Calculated properties

When orthorhombic CoPt$_2$Cu$_2$Al in Fmm2 (under 6 GPa) is calculated with PBEsol, the longest distance from Pt to its first shell of neighbours is 2.891 Å and the change in volume is -3.044 %.
We ran r2SCAN on PtCuF4 in Immm (+3% uniaxial strain along [100]) and found that its longest distance from Pt to its first shell of neighbours is 1.988 Å and its mean transverse strain is -0.640 %.
When NiPt in Pmma (at 9 GPa) is calculated with r2SCAN, the longest distance from Pt to its first shell of neighbours is 2.737 Å and the change in volume is -3.571 %.
We ran r²SCAN+rVV10 on monoclinic PtTaF$_6$ in C2/m (biaxial ε$_∥$ = -3.6%, (100) plane) and found that its longest distance from Pt to its first shell of neighbours is 2.153 Å.
We ran r2SCAN on V6Ni3Pt in Amm2 (at 4 GPa) and found that its longest distance from Pt to its first shell of neighbours is 2.658 Å and its change in volume is -1.706 %.
When D0a NbPt$_3$ (biaxial ε$_∥$ = -1%, (001) plane) is calculated with r2SCAN, the longest distance from Pt to its first shell of neighbours is 2.858 Å and the strain normal to the (001) plane is 0.937 %.
When triclinic PdPt$_3$Si$_4$ in P$\bar{1}$ is calculated with r2SCAN, the longest distance from Pt to its first shell of neighbours is 2.948 Å.
When PtZrSe3Te in Pm (-0.75% uniaxial strain along [001]) is calculated with r²SCAN+rVV10, the longest distance from Pt to its first shell of neighbours is 2.695 Å and the mean transverse strain is 0.216 %.
We ran HSE06+D3 on Te2PtS6 in C2/m (-0.75% uniaxial strain along [010]) and found that its longest distance from Pt to its first shell of neighbours is 2.367 Å and its mean transverse strain is 0.227 %.
We ran PBEsol on orthorhombic Co$_2$Pt$_2$NiAl$_5$ in Amm2 (uniaxially strained by +1.2% along [010]) and found that its longest distance from Pt to its first shell of neighbours is 3.100 Å and its mean transverse strain is -0.534 %.
We ran r2SCAN on triclinic Ir$_4$Pt$_6$Ni$_2$CuAu$_3$ in P1 (under 3 GPa) and found that its longest distance from Pt to its first shell of neighbours is 2.948 Å and its change in volume is -1.174 %.
When orthorhombic Zr$_8$Pt$_4$Zn$_3$Hg in Immm (biaxial ε$_∥$ = +1.5%, (001) plane) is calculated with r2SCAN, the longest distance from Pt to its first shell of neighbours is 3.239 Å and the strain normal to the (001) plane is -1.833 %.
When Fe2PtNi9 in Cmmm (-1.5% uniaxial strain along [001]) is calculated with PBEsol, the longest distance from Pt to its first shell of neighbours is 2.568 Å and the mean transverse strain is 0.588 %.
When monoclinic Pt$_3$TeSe$_3$S$_2$ in Cm (biaxial ε$_∥$ = -1.5%, (010) plane) is calculated with PBEsol, the longest distance from Pt to its first shell of neighbours is 2.625 Å and the strain normal to the (010) plane is 0.770 %.
When orthorhombic Fe$_6$Pt$_5$Ni in Immm (biaxial ε$_∥$ = +2%, (100) plane) is calculated with PBEsol, the longest distance from Pt to its first shell of neighbours is 2.782 Å and the strain normal to the (100) plane is -2.462 %.
When triclinic C$_{16}$H$_{12}$N$_2$O$_8$PtS$_4$ in P$\bar{1}$ is calculated with r²SCAN+D3(BJ), the longest distance from Pt to its first shell of neighbours is 2.310 Å.
When Pd8Ni3Pt in P1 is calculated with PBEsol, the longest distance from Pt to its first shell of neighbours is 2.903 Å.
We ran r2SCAN on orthorhombic Pt$_5$Zn$_3$ in Cmmm (uniaxially strained by +2% along [001]) and found that its longest distance from Pt to its first shell of neighbours is 2.851 Å and its mean transverse strain is -0.759 %.
We ran PBEsol on orthorhombic VPtGa in Cmcm (uniaxially strained by -3% along [010]) and found that its longest distance from Pt to its first shell of neighbours is 2.832 Å and its mean transverse strain is 1.034 %.
We ran r2SCAN on orthorhombic TaPt$_6$Pb in Amm2 and found that its longest distance from Pt to its first shell of neighbours is 3.107 Å.
We ran r2SCAN on orthorhombic Pt$_3$Pd$_2$In in Fddd (biaxial ε$_∥$ = -2%, (001) plane) and found that its longest distance from Pt to its first shell of neighbours is 2.896 Å and its strain normal to the (001) plane is 2.607 %.
We ran r2SCAN on Zr4Pt2NiPd in Pm (-0.8% biaxial strain in the (001) plane) and found that its longest distance from Pt to its first shell of neighbours is 2.911 Å and its strain normal to the (001) plane is 1.267 %.
We ran r2SCAN on monoclinic Rh$_2$Pt$_5$ in C2/m (uniaxially strained by -1% along [100]) and found that its longest distance from Pt to its first shell of neighbours is 2.815 Å and its mean transverse strain is 0.379 %.
We ran r2SCAN on orthorhombic PtSi$_4$ in Ccce (under 2.5 GPa) and found that its longest distance from Pt to its first shell of neighbours is 2.504 Å and its change in volume is -1.661 %.
When monoclinic PtNi$_3$Ge$_4$ in Pm (uniaxially strained by +3% along [010]) is calculated with r2SCAN, the longest distance from Pt to its first shell of neighbours is 2.920 Å and the mean transverse strain is -1.068 %.
We ran r2SCAN on LaPtAu2 in C2/c (at 3 GPa) and found that its longest distance from Pt to its first shell of neighbours is 3.084 Å and its change in volume is -2.465 %.
When orthorhombic PtAg$_3$Cu$_4$ in Pmm2 (biaxial ε$_∥$ = +1.5%, (010) plane) is calculated with r2SCAN, the longest distance from Pt to its first shell of neighbours is 2.835 Å and the strain normal to the (010) plane is -2.067 %.
When monoclinic ZrPt$_2$Se$_6$ in C2/m (biaxial ε$_∥$ = -1.2%, (001) plane) is calculated with HSE06+D3, the longest distance from Pt to its first shell of neighbours is 2.568 Å.
When orthorhombic CrPt in Pmma (biaxial ε$_∥$ = -1%, (001) plane) is calculated with r2SCAN, the longest distance from Pt to its first shell of neighbours is 2.781 Å and the strain normal to the (001) plane is 0.665 %.
We ran r²SCAN+D3(BJ) on triclinic PtS$_2$Cl$_6$ in P$\bar{1}$ and found that its longest distance from Pt to its first shell of neighbours is 2.311 Å.
When orthorhombic Ti$_2$PtAl$_3$ in Cmmm is calculated with r2SCAN, the longest distance from Pt to its first shell of neighbours is 2.830 Å.
When TaPtS4 in P2/m (at 2 GPa) is calculated with r²SCAN+D3(BJ), the longest distance from Pt to its first shell of neighbours is 2.418 Å and the change in volume is -4.673 %.